We ran DFT-PBEsol on the ScGaAl (0 1 0) surface [Pnma, No. 62] (8.1 Å thick layer) and found that its WF is 4.21 eV.
Experimentally, InSb (F-43m) has a work function of 4.75 eV (single crystal, (110) face, n-type). We ran r2SCAN+rVV10 on the super-Cmcm InSb (1 1 0) surface (13.0 Å thick layer) and found that its WF is 4.62 eV.